r²SCAN ΔSCF on r²SCAN+rVV10 geometries predicts that a C atom (in C3H10N, which has no bond to the surface; bonded to 2 H, N and C) of reacted HNEtMe (turned into C3H10N (with H from the slab, with no bond to the surface)) on α-cristobalite SiO2(101) with 4.9 single silanols per nm² (coverage 0.61 per nm²) (remark: not checked against measurements; other products may be lower) has a core-level C 1s binding-energy shift (relative to C bonded to 2 H, N and C in gaseous HNEtMe) of 0.79 eV, an initial-state part of the C 1s shift (relative to C bonded to 2 H, N and C in gaseous HNEtMe) of 1.55 eV and a final-state (screening) part of the C 1s shift (relative to C bonded to 2 H, N and C in gaseous HNEtMe) of -0.76 eV.